DFT results

As vacancy near the Al2O3/Ga-terminated GaAs(001) interface, GaAs side, 1.7 Å from interface 1, i.e. the upper (001) face of GaAs with cation termination meeting Al2O3 / TASK (remark: one site in one model; a metastable level in HSE06; the defect moves or rebonds away from this site; includes a wider rearrangement of the stack; a lower state of another sort isn't counted; the same calculation in HSE06 missed its lab check) / Et − Ev (+1/0), GaAs 0.93 eV